Calculated properties

MgZnO2 (P3m1), -2.4% biaxial strain in the (0001) plane
functional: rigid-ion Morse (force field)
E_strained − E_unstrained: 10.36 meV per atom
mean biaxial stress (tension positive): -5.951 GPa

dimolybdenum nitride (I4₁/amd, no. 141), +1.5% uniaxial deformation along [100]
functional: MACE-MPA-0 (machine-learned potential)
E_strained − E_unstrained: 3.766 meV per atom
axial stress under uniaxial loading (tensile positive): 6.402 GPa

rutile tin dioxide (P4₂/mnm, no. 136), (110) plane strained biaxially by +2.4%
functional: rigid-ion Morse (force field)
E_strained − E_unstrained: 20.62 meV per atom
mean biaxial stress (tension positive): 10.93 GPa

Rb₂CdHfSe₄ (P6̄m2, no. 187), (0001) plane strained biaxially by -0.75%
functional: DFT (PBE)
E_strained − E_unstrained: 0.861 meV per atom
mean biaxial stress (tension positive): -0.486 GPa

W₄S₅Se₃ (Cm, no. 8), (100) plane strained biaxially by +3%
functional: MACE-MPA-0+D3(BJ) (machine-learned potential)
E_strained − E_unstrained: 24.71 meV per atom
mean biaxial stress (tension positive): 6.613 GPa

B27-titanium monoboride, (001) plane strained biaxially by +0.5%
functional: PET-OMat-S (machine-learned potential)
E_strained − E_unstrained: 0.774 meV per atom
mean biaxial stress (tension positive): 2.296 GPa

Sb₄Se₃S₃ (Pmn2₁, no. 31), (010) plane strained biaxially by -0.8%
functional: PET-MAD-S 1.6+D3(BJ) (machine-learned potential)
E_strained − E_unstrained: 0.715 meV per atom
mean biaxial stress (tension positive): -0.529 GPa

FeOCl-type titanium nitride bromide, ε = -4.5% along [001], all other strain components zero
functional: MACE-MPA-0+D3(BJ) (machine-learned potential)
E_strained − E_unstrained: 6.689 meV per atom
axial stress under uniaxial loading (tensile positive): -3.168 GPa

BST50 (Fm3̄m, no. 225), +2.4% (001) biaxial strain, out-of-plane dimension fixed
functional: DFT (PBEsol)
E_strained − E_unstrained: 17.53 meV per atom
mean biaxial stress (tension positive): 9.140 GPa

ZrO2 (Pca21), -3% biaxial strain in the (001) plane
functional: DFT (PBEsol)
E_strained − E_unstrained: 30.67 meV per atom
mean biaxial stress (tension positive): -14.74 GPa

WO3 (Pm-3m), -1.5% uniaxial strain along [001]
functional: vdW-DF-cx
E_strained − E_unstrained: 6.796 meV per atom
axial stress under uniaxial loading (tensile positive): -10.70 GPa

CsKH₆SnO₆ (R3, no. 146), (0001) plane strained biaxially by +2%
functional: DFT (PBE)
E_strained − E_unstrained: 0.163 meV per atom
mean biaxial stress (tension positive): 0.270 GPa

scandium niobate (Cmmm, no. 65), shear strain of +3.6% between the [100] and [001] directions
functional: PET-OMat-S (machine-learned potential)
E_strained − E_unstrained: 5.847 meV per atom
σ_shear: 4.191 GPa

HfSnS₂Se₂ (P3m1, no. 156), ε = -2.25% along [112̄0], all other strain components zero
functional: rVV10
E_strained − E_unstrained: 4.706 meV per atom
axial stress under uniaxial loading (tensile positive): -2.751 GPa

rutile vanadium dioxide (P4₂/mnm, no. 136), +1% uniaxial deformation along [100]
functional: PET-OMat-S (machine-learned potential)
E_strained − E_unstrained: 0.610 meV per atom
axial stress under uniaxial loading (tensile positive): 1.841 GPa

calcite-type sodium nitrate, (112̄0) plane strained biaxially by +0.75%
functional: DFT (PBE)
E_strained − E_unstrained: 0.009 meV per atom
mean biaxial stress (tension positive): 0.345 GPa